Compound; Symmetry; Functional; Result
SrMn(PO4)2; C2/m; r2SCAN+U; bulk modulus 83 GPa
Fr2GeOS2; C2/m; r2SCAN+rVV10; volume 32.0 Å³ per atom